Computed values

bare α-SiO$_{2}$ (quartz) (0001), siloxane-closed, one impact of a neutral 25 eV Ar atom, incident along the normal, on a line that passes 1.66 Å from O at the top and 1.59 Å from O 0.2 Å below the top, slab at 0 K by r²SCAN molecular dynamics (remark: not checked against measurements; a longer run might end differently; one trajectory, not a mean) -> relaxed depth of the Ar that stays (below the host's highest atom, negative above it) 1.7 Å, distance from the Ar that stays to the nearest O atom (after relaxing) 2.63 Å, number of the slab's bonds left broken (between the atoms that remain, after relaxing) 0.00